Calculated properties

Formula  Theory  Areal energy density of the interface [J/m2]
TaRh3 contact to 3C-SiC(110)  r2SCAN  2.05
ZrZn2 contact to F-terminated diamond(001)  r2SCAN  -2.39
CuAl2 contact to 4H-SiC(0001)  r2SCAN  1.45
GdSi contact to SiGe(110)  r2SCAN  0.78
Ti3AlC2 contact to diamond(111)  r2SCAN  -0.01
TiPt8 contact to CdSe(0001)  r2SCAN  0.76
NiAs contact to InAs(110)  r2SCAN  0.80
Tl contact to 6H-SiC(0001)  r2SCAN  2.36